Calculated properties

| crystal | space group | case | method | remark | result |
|---|---|---|---|---|---|
| Ni2AgSb | Fm-3m, cubic | - | PBEsol | - | second-order elastic constant C44 58.58 GPa; ħω_p (directional average) 6.052 eV; product of resistivity and electron mean free path, averaged over directions 8.170 10⁻¹⁶ Ω m²; Poisson's ratio from the Hill-averaged bulk and shear moduli 0.403; longitudinal sound speed in the polycrystalline material 4.435 km/s; speed of sound (shear waves, polycrystal) 1.785 km/s |
| La4Au3Li | P4/mmm | - | PBEsol | - | K0 48 GPa |
| ZrVW | P4/nmm | - | AM05 | - | density of states within about 0.2 eV of the Fermi energy 1.197 states/eV per atom |
| BaPb3F8 | Pm-3m, cubic | - | PBE0-1/3+SOC | - | K0 70 GPa |
| Pd5SnAs | P4/mmm, tetragonal | - | PET-MAD-S 1.6 (machine-learned potential) | without LO-TO splitting | top zone-centre optical mode 224 cm^-1 |
| LaCo4Al3 | R-3m, rhombohedral | using the LaPt4Al3 cell parameters | r²SCAN | - | average nearest-neighbor distance 2.562 Å; average Co-site bond length (first coordination sphere) 2.698 Å |
| Ti4Mo3Rh | Pmmm, orthorhombic | - | r²SCAN | - | resistivity ρ at 300 K 30.3 uOhm cm |
| Ti3Sn | Cmcm, orthorhombic | - | PBEsol | without LO-TO splitting | top zone-centre optical mode 282 cm^-1 |
| Co4MnNi3B4 | Amm2, orthorhombic | - | SevenNet-0 (machine-learned potential) | - | volume per atom 8.8 Å³ per atom |
| Cd2Mg5S7 | R3m, rhombohedral | - | MACE-MPA-0+D3(BJ) (machine-learned potential) | - | second-order elastic constant C44 14.63 GPa; Poisson's ratio from the Hill-averaged bulk and shear moduli 0.370; longitudinal sound speed in the polycrystalline material 5.299 km/s; speed of sound (shear waves, polycrystal) 2.408 km/s; elastic-constant Debye temperature TD 283.3 K |
| VCr | Pm-3m, cubic | - | PBEsol | - | volume per atom 11.9 Å³ per atom |
| Mg2In2O5 | R3m, rhombohedral | +3% [0001] uniaxial strain | PBEsol | without LO-TO splitting | top zone-centre optical mode 682 cm^-1 |
| Ag2GeS3 | Cc, monoclinic | under biaxial strain of +1% in the (010) plane, other dimensions fixed | PET-OMAD-S (machine-learned potential) | - | lowest zone-center optical phonon frequency (negative if imaginary) 30.97 cm^-1 |
| HfZrPdZn | P4mm, tetragonal | - | PBEsol | - | second-order elastic constant C13 116.8 GPa; second-order elastic constant C33 161.2 GPa; second-order elastic constant C44 49.55 GPa; ħω_p (directional average) 3.996 eV; ħω_p,ab 3.962 eV; Drude plasma energy ħω_p along the c axis 4.063 eV |
| Sn2ScSbS5 | R3m, rhombohedral | - | LDA | - | density of states within about 0.2 eV of the Fermi energy 0.221 states/eV per atom |
| Al4N3Sb | Cm, monoclinic | - | LDA | - | density of states within about 0.2 eV of the Fermi energy 0.231 states/eV per atom |